DFT results

WC run on AgAlSnTe₄ (space group I-4) (remark: doubtful: it includes the strain energy of another functional's geometry) finished: formation energy per atom = -0.2 eV atom⁻¹
rVV10 run on ordered GeS₀.₅Se₁.₅ (space group Cm), -2.4% (001) biaxial strain finished: volume = 28 Å³ per atom
LDA run on BaLuF₅ (space group P4/mmm) finished: average electronic part of the relative permittivity = 2.750, n_∞ (orientational average) = 1.658, linear birefringence (e-ray index minus o-ray index) = -0.028
PBEsol run on GaAl2BN4 (space group I-4), at 8 GPa finished: min. optical phonon freq. at Γ (imag. as negative) = 286.3 cm^-1, average lattice thermal conductivity at 300 K = 84.53 W/m·K, κ_L perpendicular to c at 300 K = 87.67 W/m·K, c-axis lattice thermal conductivity at 300 K = 78.26 W/m·K, average lattice thermal conductivity of the isotopically pure crystal at 300 K = 90.56 W/m·K